surface reaction CH2(ads) + O(ads) → CH(ads) + OH(ads) on Mo(321) by rev-vdW-DF2 (remark: not checked against measurements) => reaction energy (each species adsorbed separately) 0.09 eV
bond scission of adsorbed CH3N that gives CH3* and N* on ruthenium (10-15) by rev-vdW-DF2 (remark: not checked against measurements) => reaction energy (each species adsorbed separately) -0.45 eV